| compound | space group | method | result | expt. |
|---|---|---|---|---|
| PbCrO4 | P21/c | LAK | elastic stiffness constant C33 72.2 GPa; elastic stiffness constant C44 25.9 GPa; elastic stiffness constant C66 15.6 GPa | - |
| β-dimolybdenum nitride | - | vdW-DF2 | elastic stiffness constant C33 320 GPa; elastic stiffness constant C44 22.6 GPa; elastic stiffness constant C66 128 GPa | - |
| hcp elemental gadolinium | - | optB88-vdW | elastic stiffness constant C33 73.0 GPa; elastic stiffness constant C44 19.6 GPa; elastic stiffness constant C66 22.8 GPa | C33 = 71.23 GPa (single crystal, 300 K), C44 = 20.8 GPa (single crystal) |
| KTaO3 | Pm-3m | DFT-r2SCAN | elastic stiffness constant C33 468 GPa | - |